Calculated properties

We ran r2SCAN on Hf2AlSi3 (space group Amm2) and found that its plasma frequency is 3.67 eV, its rms Fermi velocity is 5.93 ×10⁵ m/s, its resistivity times mean free path is 23.6 ×10⁻¹⁶ Ω m², its lowest plasma frequency is 2.79 eV, its highest plasma frequency is 4.75 eV and its resistivity times mean free path along best axis is 15.7 ×10⁻¹⁶ Ω m².

We ran r2SCAN on Ba$_3$Zn$_3$In$_8$ (space group Immm, orthorhombic) and found that its plasma frequency is 3.18 eV, its rms Fermi velocity is 6.17 ×10⁵ m/s, its resistivity times mean free path is 31.8 ×10⁻¹⁶ Ω m², its lowest plasma frequency is 3.08 eV, its highest plasma frequency is 3.35 eV and its resistivity times mean free path along best axis is 27.3 ×10⁻¹⁶ Ω m².